| Formula | Space group | Case | Method | Remark | Result |
|---|---|---|---|---|---|
| Ruddlesden-Popper ZrBa2O4 | I4/mmm | -3% isotropic strain within the (001) plane | r2SCAN | without LO-TO splitting | maximum zone-center phonon frequency (no LO-TO splitting) 614 1/cm |
| gallium bismuth oxide (GaBiO4) | Cmmm | +6.75% shear deformation between [100] and [001] | r2SCAN | doubtful: differences from other cells or methods may come from unequal k-meshes, smearings or other settings; without LO-TO splitting | maximum zone-center phonon frequency (no LO-TO splitting) 709 1/cm |
| VNIBr3 | P-1 | - | r2SCAN+D3(BJ) | doubtful: it relaxed to a cell whose proportions differ from the given one's by over 8% | total (electronic + ionic) dielectric constant 7.4 |
| BAl4As4Sb | Imm2 | - | optB88-vdW | - | calculated minimum direct band gap 0.498 eV |
| strontium lanthanum zirconium oxide (SrLaZr2O6) | I-42m | - | r2SCAN-L | - | mean atomic volume 14.0 Å3/atom |
| HfPdCuSn intermetallic | F-43m | - | LDA | - | elastic constant C44 79.16 GPa; Poisson's ratio νH in the Hill approximation 0.393 |
| Ru5Cu intermetallic | P-6m2 | - | PBEsol | without LO-TO splitting | maximum zone-center phonon frequency (no LO-TO splitting) 274 1/cm |
| cadmium copper oxide (CdCu4O5) | I-4m2 | - | PBEsol | - | mean atomic volume 11.9 Å3/atom |
| Cd4HgSeTe4 | I-4 | -1.2% uniaxial strain along [110] | r2SCAN | - | E_strain 0.487 meV per atom; uniaxial stress (tension positive) -0.379 GPa |
| Hg2Mg2STe2Se | Amm2 | - | MS0 | - | electron effective mass m* 0.11 mₑ |
| B1 SrO | - | -0.5% axial strain in the [110] direction | r2SCAN | - | E_strain 0.240 meV per atom; uniaxial stress (tension positive) -0.729 GPa |
| GaAl3AsSb3 | R3m | - | r2SCAN+SOC | doubtful: it includes the strain energy of another functional's geometry | formation energy -0.32 eV per atom |
| strontium silver tin phosphide (Sr3Ag2Sn2P4) | P-3m1 | fixed Sr3Ag2Zn2P4 cell | optB88-vdW | - | D(E) averaged from about 0.4 eV below to about 0.4 eV above EF 0.190 states/eV per atom |
| tin zinc oxide (Sn3ZnO4) | Amm2 | - | r2SCAN+D3(BJ) | - | lowest q = 0 optical phonon frequency ν_opt (minus sign if imaginary) 76.65 1/cm |
| Hg2GePbBi4 | I-4 | - | PBEsol | without LO-TO splitting | maximum zone-center phonon frequency (no LO-TO splitting) 174 1/cm |
| Al2PSb | R3m | - | LDA | - | mean atomic volume 24.2 Å3/atom |